When tetragonal LaCoZn6 [P4/mmm] is calculated with vdW-DF-cx (remark: not the ground state), the volume is 16.9 Å3/atom.
We ran DFT (PBEsol) on SmFe2C2 [I4/mmm] (+3% biaxial strain in the (100) plane) and found that its magnetic moment per atom is 1.09 μB/atom.
When tetragonal Ta7Mo [P4/mmm] (biaxially strained by +2% in the (001) plane) is calculated with DFT (PBEsol), the volume is 17.6 Å3/atom.
When Ni4Ag5 [I4/mmm] is calculated with r2SCAN meta-GGA, the E_f is 0.24 eV per atom.